Formula  System  Theory  Remark  Result
4H-SiC (P63mc) doped with bismuth to 3.0×10²¹ cm⁻³ (6.25% of the carbon sites)  periodic supercell, dopant charge state q = 0, h site next to 4 Si, undoped r2SCAN cell parameters, site point group 3m, SOC not included  LAK on r2SCAN geometries  not checked against measurements; another form is close in energy, and other methods may prefer it; the valence band edge is ill-defined  doping-induced energy shift of the lowest VBM sublevel, majority spin -0.389 eV; share of the majority-spin VBM spectral weight carried by the lowest split level 67 %; shift due to doping of the second-lowest majority-spin level arising from the splitting of the valence band maximum (VBM) 2.316 eV; VBM spectral weight in the second lowest of its split levels (majority spin) 20 %
gas-phase dissociative ionization e⁻ + Al(SiMe3)Cl2 → AlCl2⁺ + SiMe3 + 2 e⁻  -  ωB97M-V//ωB97X-D3(BJ)  not checked against measurements  E_th (thermochemical, 0 K) 10.91 eV